Calculated properties

Calculations on (cyclopentadienyl)tris(dimethylamido)hafnium adsorbed on bare amorphous HfO2 (1.19 nm² cell, gas at 10 Pa) with transition-state theory on ωB97M-V//r²SCAN+rVV10 (remark: not checked against measurements; crowded by its periodic images; one patch of a glass that a learned potential made) yield a log10 of the equilibrium fractional coverage by the intact molecule, ignoring reactions (250 °C) of 0.0.
Calculations on bis(ethylbenzene)molybdenum adsorbed on a full inhibitor layer of butanethiol (bound by BuSH → C4H9S* + ½ H2; 6.1 per nm²) on bare W(110) (1.48 nm² cell, gas at 10 Pa) with transition-state theory on rev-vdW-DF2//r²SCAN+rVV10 (remark: not checked against measurements; a structure isn't fully relaxed; with estimated vibrations) yield a log10 of the equilibrium fractional coverage by the intact molecule, ignoring reactions (250 °C) of -10.7.
With transition-state theory on optB88-vdW//r²SCAN+rVV10, we obtain for bis(N,N'-diisopropylacetamidinato)cobalt adsorbed on methylated amorphous SiO₂ with 2.8 Si-CH₃/nm² and 1.4 OH/nm² (model of SiOCH) (1.45 nm² slab cell, gas phase at 10 Pa) (remark: not checked against measurements; one patch of a glass that a learned potential made; the slab may have a lower form) a log10 of the equilibrium fractional coverage by the intact molecule, ignoring reactions (250 °C) of -3.1.
With transition-state theory on optB88-vdW//r²SCAN+rVV10, we obtain for H2 adsorbed on amorphous Si3N4 with 4.3 NH2 and 4.3 NH per nm², carrying the product of CoCp(CO)2 → Co(C5H5)(CO)* + CO (1.16 nm² cell, gas at 10 Pa) (remark: not checked against measurements; one patch of a glass that a learned potential made; the precursor's own reaction is doubtful; the slab has a lower form) a log10 of the equilibrium fractional coverage by the intact molecule, ignoring reactions (250 °C) of -7.9.
With transition-state theory on optB88-vdW//r²SCAN+rVV10, we obtain for Si3H8 adsorbed on (110) face of silicon in which every outermost atom carries one hydrogen atom (1.25 nm² slab cell, gas phase at 10 Pa) (remark: not checked against measurements) a log10 of the equilibrium fractional coverage by the intact molecule, ignoring reactions (250 °C) of -8.2.
Calculations on bis(ethylcyclopentadienyl)ruthenium adsorbed on a full inhibitor layer of butanethiol (bound by BuSH + OH* → C4H9S* + H2O; 4.1 per nm²), less one molecule per cell, on amorphous MoO₃, OH coverage 4.1 nm⁻² (native MoOx model) (1.46 nm² slab cell, gas phase at 10 Pa) with transition-state theory on optB88-vdW//r²SCAN+rVV10 (remark: not checked against measurements; one patch of a glass that a learned potential made; with estimated vibrations) yield a log10 of the equilibrium fractional coverage by the intact molecule, ignoring reactions (250 °C) of -1.9.
Calculations on MoCl5 adsorbed on a full inhibitor layer of 2,2,6,6-tetramethyl-3,5-heptanedione (enol) (bound by Hthd → C11H19O2* + ½ H2; 1.7 per nm²), less one molecule per cell, on bare TiN(100) surface (1.78 nm² slab cell, gas phase at 10 Pa) with transition-state theory on r²SCAN+rVV10 (remark: not checked against measurements; its electronic state is in doubt; with estimated vibrations) yield a log10 of the equilibrium fractional coverage by the intact molecule, ignoring reactions (400 °C) of 0.0.
With transition-state theory on optB88-vdW//r²SCAN+rVV10, we obtain for bis(ethylcyclopentadienyl)ruthenium adsorbed on a full inhibitor layer of (3-aminopropyl)triethoxysilane (bound by APTES → SiC9H22NO3* + ½ H2; 1.3 per nm²) on pristine Ru(0001) (1.57 nm² slab cell, gas phase at 10 Pa) (remark: not checked against measurements; with estimated vibrations) a log10 of the equilibrium fractional coverage by the intact molecule, ignoring reactions (250 °C) of -3.9.
Calculations on bis(ethylcyclopentadienyl)ruthenium adsorbed on a full inhibitor layer of thiophene (bound by thiophene → C4H3S* + ½ H2; 4.7 per nm²) on bare Cu(111) (1.48 nm² cell, gas at 10 Pa) with transition-state theory on optB88-vdW//r²SCAN+rVV10 (remark: not checked against measurements; with estimated vibrations) yield a log10 of the equilibrium fractional coverage by the intact molecule, ignoring reactions (250 °C) of -6.4.
With transition-state theory on rev-vdW-DF2//r²SCAN+rVV10, we obtain for tricarbonyl(trimethylenemethane)ruthenium adsorbed on a full inhibitor layer of (dimethylamino)trimethylsilane (bound by SiMe3(NMe2) → SiC3H9* + C2H6N*; 1.1 per nm²) on Mo(110), with half a layer of O in threefold hollows (2×1) (1.82 nm² cell, gas at 10 Pa) (remark: not checked against measurements; with estimated vibrations) a log10 of the equilibrium fractional coverage by the intact molecule, ignoring reactions (250 °C) of -9.2.
With transition-state theory on optB88-vdW//r²SCAN+rVV10, we obtain for bis(dimethylamino)dimethylsilane adsorbed on distorted bare cubic TaN(100) surface (1.54 nm² slab cell, gas phase at 10 Pa) (remark: not checked against measurements; a structure isn't fully relaxed; its electronic state is in doubt; the ideal slab's distortion is peculiar to this cell) a log10 of the equilibrium fractional coverage by the intact molecule, ignoring reactions (250 °C) of 0.0.
Calculations on diethylzinc adsorbed on a full inhibitor layer of (dimethylamino)trimethylsilane (bound by SiMe3(NMe2) + H* → SiC3H9* + C2H7N; 2.7 per nm²) on amorphous Al₂O₃ with 7.2 OH/nm² (1.11 nm² slab cell, gas phase at 10 Pa) with transition-state theory on optB88-vdW//r²SCAN+rVV10 (remark: not checked against measurements; one patch of a glass that a learned potential made; the slab has a lower form; with estimated vibrations) yield a log10 of the equilibrium fractional coverage by the intact molecule, ignoring reactions (250 °C) of -5.3.